compound	space group	functional	IP [eV]
Mg2VO3(001) surface	Immm	r²SCAN	1.95
WBO4(101) surface	I4_1/amd	r2SCAN+U	5.71